## gaseous SbH2(OtBu)⁻, doublet, anion of: (tert-butoxo)dihydridoantimony
ωB97X-D3(BJ) results
maximum Hirshfeld spin population on a single terminal H atom bonded to the central Sb: 0.08
spin population on t-BuO (Hirshfeld): 0.18